Calculated properties

[HSE06@PBE] hafnium zirconium sulfide HfZrS4 [C2/m], ultrathin sheet, 2-layer: computed band gap Eg = 2.15 eV